Calculated properties

HfSnO4 (space group P-4m2), under 6 GPa pressure by MS2 → hole conductivity effective mass (directional harmonic mean) 1.412 m0
CaSbO3 (space group C2/m), using the SrSbO3 cell parameters by r²SCAN (remark: doubtful) → hole conductivity effective mass (directional harmonic mean) 1.089 m0